DFT results

| Crystal | Symmetry | Functional | Density of states within about 0.2 eV of the Fermi energy [states/eV per atom] |
|---|---|---|---|
| ZnCu3S4 | P-43m | vdW-DF3-opt1 | 0.649 |